orthorhombic InAlO3 (space group Pnma), (100)-oriented surface, 5.2 Å film
functional: DFT (r2SCAN)
calculated E_gap: 2.0 eV

K2NaGaAs2, (010)-oriented slab, about 7 Å thick, with Cs for the outermost K
functional: HISS
calculated E_gap: 1.1 eV

BSe (space group Fmm2), sheet, 3 layers
functional: HISS
calculated E_gap: 3.6 eV

tetragonal Y2ZrSb3 (space group I4/mmm)
functional: hybrid DFT (HSE06)
calculated E_gap: 0.0 eV

Pd5Se (space group C2/m), (010) surface, 8.7 Å film
functional: hybrid DFT (HSE06)
calculated E_gap: 0.0 eV

Sr2NiBiO6 (space group I4/mmm)
functional: vdW-DF-C09
calculated E_gap: 0.0 eV

monoclinic CdHg6SeTeS5 (space group Cm)
functional: CAM-B3LYP
calculated E_gap: 2.2 eV

monoclinic ordered In0.25Ga0.75Te0.25Se0.75 (space group Cm)
functional: PBEsol+D3(BJ)
calculated E_gap: 0.5 eV

monoclinic W4Ni3 (space group Cm), (010)-oriented surface, 5.3 Å film
functional: hybrid DFT (HSE06)
calculated E_gap: 0.0 eV

orthorhombic KTlCdSnTe4 (space group I222), (010)-oriented surface, 16.8 Å film
functional: hybrid DFT (HSE06)
calculated E_gap: 2.0 eV

monoclinic wolframite-type copper tungstate (space group P2/c), (010)-oriented surface, 5.5 Å film
functional: DFT (PBEsol)
remark: not the ground state
calculated E_gap: 0.0 eV
measured: CuWO4 (phase not stated): band gap 2.3 eV (approximate, n-type)

trigonal Pd4Cu3Ga2 (space group P-3m1)
functional: hybrid DFT (HSE06)
calculated E_gap: 0.0 eV

MgPd3P, (010)-oriented slab, about 8 Å thick (on the ordered crystal's own axes), with Hg for the outermost Mg
functional: DFT (PBEsol)
calculated E_gap: 0.0 eV

orthorhombic Cs2PtI2Br2 (space group Pmm2)
functional: DFT (PBEsol)
calculated E_gap: 1.5 eV

tetragonal Zr4TiZn (space group P4/mmm), (110)-oriented surface, 6.5 Å film
functional: DFT (PBEsol)
calculated E_gap: 0.0 eV

rhombohedral Pb4GeTe5 (space group R-3m), (11-20)-oriented surface, 8.9 Å film
functional: rSCAN
calculated E_gap: 1.0 eV

monoclinic As3S2 (space group C2/m)
functional: rev-vdW-DF2
calculated E_gap: 0.0 eV

orthorhombic Hf2InB2 (space group Cmmm), (110)-oriented surface, 6.1 Å film
functional: DFT (r2SCAN)
calculated E_gap: 0.0 eV

W2Mo3S4Se6 (space group Cm)
functional: HSE06+D3(BJ)
calculated E_gap: 1.4 eV

hexagonal Y3PtIn5 (space group P-62m), (10-10)-oriented surface, 6.4 Å film
functional: HSEsol
calculated E_gap: 0.0 eV

Cs2IrOCl5 (space group Cmcm), (001) surface, 8.6 Å film
functional: HISS
calculated E_gap: 3.4 eV

monoclinic Sb2SSeI2 (space group Pm)
functional: HSE06+D3(BJ)
calculated E_gap: 1.4 eV

tetragonal ordered MgSe0.8Te0.2 (space group I-4m2), (100)-oriented surface, 8.6 Å film
functional: hybrid DFT (HSE06)
calculated E_gap: 2.9 eV

cubic BaMg3 (space group Fm-3m), (110)-oriented surface, 22.0 Å film
functional: DFT (r2SCAN)
calculated E_gap: 0.0 eV